Calculated properties

1. Hf2Se3Te (C2/m), neutral vacant Se site (Va_Se) (site 2 of 3), 24-site supercell: DFT-PBEsol average DOS within approximately ±0.4 eV of the Fermi level 0.356 states/eV per atom
2. Pt3CuAl6 (P3m1): DFT-PBEsol average DOS within approximately ±0.2 eV of the Fermi level 0.192 states/eV per atom, polycrystalline shear modulus in the Voigt-Reuss-Hill approximation 80.35 GPa, isotropic Young's modulus in the Voigt–Reuss–Hill (VRH) scheme 204.4 GPa, elastic stiffness constant C11 245.7 GPa, elastic stiffness constant C12 99.44 GPa, elastic stiffness constant C13 88.74 GPa